{"compound": "orthorhombic MgAs2", "space_group": "#33", "method": "PBEsol", "mean electron effective mass [electron masses]": 0.47}
{"compound": "rhombohedral Hf2TaSe6", "space_group": "#148", "system": "sheet, 3 layers", "method": "rVV10", "work function [eV]": 5.1}
{"compound": "cubic V6RhNi", "space_group": "#200", "method": "PET-OMat-S (machine-learned potential)", "formation energy [eV per atom]": -0.2}
{"compound": "monoclinic LaAl3O6", "space_group": "#15", "system": "hafnium-for-lanthanum substitution, 1 in 4", "method": "HSE06", "substitution energy [eV]": 3.4}
{"compound": "orthorhombic ScZr2In3", "space_group": "#65", "system": "titanium-for-scandium substitution, 1 in 6", "method": "PBEsol", "remark": "doubtful", "net spin moment of the cell [μB]": 0.114}
{"compound": "trigonal Zr2C", "space_group": "#164", "system": "neutral zirconium self-interstitial, 27-atom cell", "method": "rev-vdW-DF2", "density of states within about 0.4 eV of the Fermi level [states/eV per atom]": 0.878}
{"compound": "triclinic CaC2N2S2", "space_group": "#2", "system": "indium-for-calcium substitution, 1 in 6", "method": "PBEsol", "remark": "doubtful: it relaxed to a cell whose proportions differ from the given one's by over 8%", "net spin moment of the cell [μB]": 0.886, "largest spin moment on one atom [μB]": 0.241}
{"compound": "monoclinic Sn2CdSeTe2", "space_group": "#5", "method": "HSE06", "volume [Å³ per atom]": 29}